DFT results

[r2SCAN+rVV10] amorphous Al2O3 surface at a coverage of 7.2 OH per nm², F atom (bonded to Mo; accepting an H bond from O; F-Mo 1.95 Å) of intact adsorbed MoF6, surface coverage 0.90 nm⁻² (remark: one small patch, and a learned potential made the glass; the surface is metastable, as it has a lower form; includes a rearrangement of the slab; at best metastable, as a reacted form is lower; a bond of the surface opens): hydrogen-bond distance to the H of the donor O–H group = 2.01 angstrom, vertical position with respect to the top non-H surface atom prior to adsorption = -0.9 angstrom
[r2SCAN + Landauer transport] Σ99 (771)[1-10] symmetric tilt grain boundary in fcc Au (remark: this method missed its lab check; a lower structure may exist; may depend on the cell's size): RA product = 0.109 fΩ m², ⟨R⟩, average electron reflection probability = 8.92 %, area-normalised Landauer conductance, G/A = 0.8198 ×10¹⁵ S/m²
[r2SCAN+rVV10] organosilicate glass (SiCOH) with two methyl groups to three Si (modelled as Si27C18O45H54), one Ne atom, at one cell's bottleneck, in a ring of 13 Si and 13 O atoms, centred 1.42 Å from the nearest atom of the undisturbed glass, closest contact Ne to H 2.31 Å, at the transition state (remark: the glass is a bond-switching model): guest harm. vib. freq. (highest, glass fixed) = 160 cm⁻¹, 2nd highest harmonic frequency from the guest-only partial Hessian = 80 cm⁻¹
[r²SCAN] Si substituting for Ni at the coincidence interface of NiAl(110) with bcc Ta(110), solute coverage 1 atom per 0.70 nm², 2:3 coincidence cell, 0° rotation, Ta strained 0.1% and 0.1% (remark: not checked against measurements; an idealized interface, with no sites tried inside the Ta; a lower, rearranged form isn't counted; the solute relaxes over 1 Å off that site): energy change on moving the solute from a substitutional site in bulk NiAl to the most stable segregation site = -1.21 eV
[ωB97M-V/SMD//B3LYP-D4] aq. HO2⁻ oxidation of Si(SiH3)3-SiH3 (Si-Si bond, Si cluster model), multistep oxidation in 1 M etchant with 3 extra explicit solvent waters (remark: this method missed its lab check): electronic energy of the Si–O bond-forming first transition state with respect to the separated reactants = -27.5 kJ mol⁻¹, electronic energy of the first intermediate relative to the separated reactants (with the bond whole) = -42.9 kJ/mol, ΔEel(TS2, Si–Si cleavage) vs. separated reactants = -28.9 kJ mol⁻¹, electronic energy of the second intermediate relative to the separated reactants (with the bond broken and nothing in its place) = -54.3 kJ/mol, electronic energy of the third transition state relative to the separated reactants (Si-O forms, O-O breaks and H transfer) = -25.7 kJ/mol, Eel(product complex) − Eel(separated reactants) = -525.4 kJ mol⁻¹
[r2SCAN+rVV10//rev-vdW-DF2] the reaction CH2CHCHC* → CHCHCHC* + H* on Si-terminated tetragonal WSi2(112) (remark: not checked against measurements; the surface itself rearranges): reaction energy with each species adsorbed separately = 0.19 eV
[r2SCAN+rVV10] structurally rearranged amorphous SiO2 carrying free OH groups after adsorbing 0.7 HF molecules per square nanometer, 1.45 nm² surface cell (remark: a rebuilt layer, which a real surface needn't reach; from a provisional projection; one patch of a glass that a learned potential made): mean ICOHP of the intact Si–O back bonds before modification, for surface Si bonded to 1 F of the added atoms = -8.47 eV, mean ICOHP of the intact Si–O back bonds after modification, for surface Si bonded to 1 added F = -8.76 eV
[r2SCAN with spin–orbit coupling] NiAs-type PtBi in P63/mmc, r2SCAN structure: average carrier speed at the Fermi level = 9.15 ×10⁵ m/s
[r2SCAN-D4//ωB97X-D3(BJ)] gas-phase DEA channel Mo(CO)2(NH3) + e⁻ → Mo(CO)(NH3)⁻ + CO (remark: not checked against measurements; a ground state's spin is unsure): thermochemical threshold Eth(0 K) = 1.54 eV
[LAK on r2SCAN geometries] amorphous InGaZnO4, In atom (bonded to 5 O; 3.59 Å from the defect) at interstitial H (charge -1; as H on metal; nearest metals Zn at 1.7 Å, In at 1.9 Å, Zn at 2.6 Å, Zn at 3.4 Å and Ga at 3.4 Å) (remark: such values missed their lab check, which had only other elements; a learned potential made the glass; usually not the lowest form at this charge): ¹¹⁵In quadrupolar coupling constant C_Q = 115 MHz
[binary-encounter-Bethe (BEB) theory on Hartree-Fock orbitals with an ωB97M-V threshold] gaseous GaMe2(OH), name: hydroxodimethylgallium (remark: not checked against measurements): Maxwell-averaged electron ionisation rate coefficient ⟨σv⟩ at Te = 2 eV = 1.7e-16 m³/s, Maxwell-averaged electron ionisation rate coefficient ⟨σv⟩ at Te = 3 eV = 1.6e-15 m³/s, Maxwell-averaged electron ionisation rate coefficient ⟨σv⟩ at Te = 5 eV = 1.1e-14 m³/s, Maxwell-averaged electron ionisation rate coefficient ⟨σv⟩ at Te = 10 eV = 6.5e-14 m³/s
[scalar-relativistic CCSD(T)] N + Cd system (two neutral atoms in free space), lowest-lying state found, measured from the free-atom dissociation limit (remark: not checked against measurements): energy relative to the separated atoms at R = 0.15 Å = 11003.5 eV, energy relative to the separated atoms at R = 0.2 Å = 6433.9 eV, energy relative to the separated atoms at R = 0.25 Å = 4009.5 eV, energy relative to the separated atoms at R = 0.3 Å = 2620.4 eV, energy relative to the separated atoms at R = 0.35 Å = 1795.9 eV, energy relative to the separated atoms at R = 0.4 Å = 1284.3 eV